Compound, Symmetry, System, Method, Remark, Result
intermetallic VRuNiGa, I-4m2, -, MACE-MPA-0 (machine-learned potential), -, volume 13 Å^3/atom
calcium indium lead chloride CaIn2PbCl6, R3, "neutral Xe in an interstitial position (Xe_i), 30-atom cell", AM05, -, theoretical largest gap near EF 2.278 eV; theoretical E_LUMO − E_HOMO 2.278 eV
Cd5Mg2STe6, Cm, "Br replacing Te (Br_Te) (site 5 of 6), 1 in 12", MS1, doubtful: it includes the strain energy of another functional's geometry, substitution energy E_sub 0.6 eV
ordered MoS0.5Te1.5, P-6m2, -, B3LYP, -, theoretical largest gap near EF 0.574 eV; theoretical E_LUMO − E_HOMO 0.574 eV
intermetallic TiNbRu3Al(010) surface, Amm2, 6.4 Å film, vdW-DF-cx, doubtful: it includes the strain energy of another functional's geometry, surface energy 3.0 J/m^2
intermetallic Cu5Al, P-62m, -, GGA-PBEsol, -, enthalpy of formation -0.1 eV atom⁻¹
nickel germanide Ni5Ge, Cmmm, "(010) face, 20.7 Å film", HSE, "doubtful: the cells may be in different spin or electronic states, so their differences needn't come from the stated change", net spin moment 0.6 μB per atom
strontium yttrium selenide Sr4YSe5, I4/m, "Zr replacing Sr (Zr_Sr), 1 in 16", GGA-PBEsol, -, mean density of states in a window of roughly ±0.4 eV centred on EF 0.247 states/eV per atom
hafnium platinum palladium germanide Hf2PtPdGe2, Cm, -, PET-OMat-S (machine-learned potential), -, volume 19 Å^3/atom
manganese cobalt selenide MnCo2Se6, C2/m, "nanosheet, 1 layer", HSE, -, work function 6.1 eV
SrMn2F6, P-31m, "(10-11) surface, 14.0 Å film", r²SCAN, doubtful: the result may have an error that comes from the set-up or the analysis, highest spin moment of any atom 4.430 μB
intermetallic TiV3(100) surface, P4/nmm, 8.9 Å film, MEAM (force field), -, surface energy 2.8 J/m^2
H2HfSe, R-3m, "nanosheet, 3 layers", HSE06+D3, -, electron band mass 0.57 m_0
Fr3SeTe, P3, "Sb replacing Se (Sb_Se), 1 in 6", TM, -, net spin magnetisation per cell 1 μB; highest spin moment of any atom 0.251 μB
Ca2Fe2Ge2N, C2/m, -, r²SCAN+rVV10, -, mean density of states in a window of roughly ±0.2 eV centred on EF 0.448 states/eV per atom
intermetallic Rh3Sn(10-10) surface, P6_3/mmc, 4.8 Å film, r²SCAN, -, work function 4.7 eV
indium gallium antimonide In2Ga5Sb7, R3m, "neutral vacancy on the Sb sublattice (V_Sb) (site 1 of 7), 42-atom cell, from the pure elements", SOGGA11, doubtful: it includes the strain energy of another functional's geometry, formation energy E_f 2.0 eV
HfS3, P21/m, "Ru substituting for S (site 2 of 3), 16.7% Ru", PBEsol+DMFT, "doubtful: the cells may differ in a second way, such as a distortion that only some of them made, so their differences needn't come from the stated change", maximum long-time d-shell magnetic moment in the paramagnetic phase 0.822 μB; largest instantaneous d-shell moment m_inst 1.624 μB
LiO2 (lithium superoxide), Pa-3, -, BEEF-vdW, -, enthalpy of formation -0.9 eV atom⁻¹
iron cobalt silicide Fe5Co6Si, Immm, -, r²SCAN, -, theoretical bandgap 0.0 eV
Cd2STe3Zn2, Cmm2, -, r²SCAN, -, enthalpy of formation -0.6 eV atom⁻¹
CrRu3, Imm2, "neutral Ru-on-Cr antisite, 36-atom cell, Cr-rich", HSE, doubtful: it includes the strain energy of another functional's geometry, formation energy E_f -2.0 eV
intermetallic Ti5ZnAl2, C2/m, "Cd replacing Al (Cd_Al), 1 in 8", DFT-LDA, doubtful: it includes the strain energy of another functional's geometry, substitution energy E_sub 1.0 eV
intermetallic Ir2Co3NiAl2, Pmmm, -, GGA-PBEsol, -, theoretical bandgap 0.0 eV